Simulation summary

Electrons in SrInTaO5 (C2/c) was studied in HSE06+SOC, where its thermoelectric power (TEP) at 300 K with doping of 1e+18 per cubic centimetre equals -397 uV/K, its thermoelectric power (TEP) at 300 K with doping of 1e+19 per cubic centimetre equals -207 uV/K and its thermoelectric power (TEP) at 300 K with doping of 1e+20 per cubic centimetre equals -67 uV/K.
Electrons as charge carriers in CuGaSeS (I2₁2₁2₁, no. 24) was studied in HSE06+SOC, where its thermoelectric power (TEP) at 300 K with doping of 1e+18 per cubic centimetre equals -258 uV/K, its thermoelectric power (TEP) at 300 K with doping of 1e+19 per cubic centimetre equals -98 uV/K and its thermoelectric power (TEP) at 300 K with doping of 1e+20 per cubic centimetre equals -26 uV/K.
Electrons as charge carriers in ZnPSeS₂ (C2/m, no. 12) was studied in HSE06+SOC, where its thermoelectric power (TEP) at 300 K with doping of 1e+18 per cubic centimetre equals -334 uV/K, its thermoelectric power (TEP) at 300 K with doping of 1e+19 per cubic centimetre equals -153 uV/K, its thermoelectric power (TEP) at 300 K with doping of 1e+20 per cubic centimetre equals -58 uV/K and its thermoelectric power (TEP) at 300 K with doping of 1e+21 per cubic centimetre equals -53 uV/K.
Within r2SCAN+SOC, holes in LaSe₂ (P2₁/c, no. 14) (remark: The undoped crystal's own electrons and holes change the coefficient by 10 μV/K or more up to 10¹⁸ per cm³ at 600 K and up to 10¹⁹ at 900 K, and the second set's often at heavier doping and lower temperature too. Those values hang on the gap, and on giving electrons and holes the same relaxation time. r2SCAN usually makes a gap too narrow. HSE06 gives these bands a gap of 0.66 eV) is found to have a thermoelectric power (TEP) at 300 K with doping of 1e+18 per cubic centimetre of 562 uV/K, a thermoelectric power (TEP) at 300 K with doping of 1e+19 per cubic centimetre of 364 uV/K, a thermoelectric power (TEP) at 300 K with doping of 1e+20 per cubic centimetre of 170 uV/K and a thermoelectric power (TEP) at 300 K with doping of 1e+21 per cubic centimetre of 23 uV/K.
Within HSE06+SOC, electrons in KBe2B3O7 (C2/c) is found to have a thermoelectric power (TEP) at 300 K with doping of 1e+18 per cubic centimetre of -423 uV/K, a thermoelectric power (TEP) at 300 K with doping of 1e+19 per cubic centimetre of -231 uV/K and a thermoelectric power (TEP) at 300 K with doping of 1e+20 per cubic centimetre of -77 uV/K.
Holes in HfNb₃O₆ (R3̄, no. 148) was studied in HSE06+SOC, where its thermoelectric power (TEP) at 300 K with doping of 1e+18 per cubic centimetre equals 632 uV/K, its thermoelectric power (TEP) at 300 K with doping of 1e+19 per cubic centimetre equals 435 uV/K, its thermoelectric power (TEP) at 300 K with doping of 1e+20 per cubic centimetre equals 241 uV/K and its thermoelectric power (TEP) at 300 K with doping of 1e+21 per cubic centimetre equals 81 uV/K.
Electrons as charge carriers in BeSnAsP (I2₁2₁2₁, no. 24) was studied in HSE06+SOC, where its thermoelectric power (TEP) at 300 K with doping of 1e+18 per cubic centimetre equals -455 uV/K, its thermoelectric power (TEP) at 300 K with doping of 1e+19 per cubic centimetre equals -261 uV/K, its thermoelectric power (TEP) at 300 K with doping of 1e+20 per cubic centimetre equals -99 uV/K and its thermoelectric power (TEP) at 300 K with doping of 1e+21 per cubic centimetre equals -43 uV/K.
Electrons in Cu2BeSiS4 (I-42m) was studied in r2SCAN+SOC, where its thermoelectric power (TEP) at 300 K with doping of 1e+18 per cubic centimetre equals -511 uV/K, its thermoelectric power (TEP) at 300 K with doping of 1e+19 per cubic centimetre equals -318 uV/K, its thermoelectric power (TEP) at 300 K with doping of 1e+20 per cubic centimetre equals -154 uV/K and its thermoelectric power (TEP) at 300 K with doping of 1e+21 per cubic centimetre equals -83 uV/K.